Computed values

When Ba$_6$NiBi$_2$ (Amm2, orthorhombic) is calculated with r2SCAN, the V/N is 43 Å3/atom.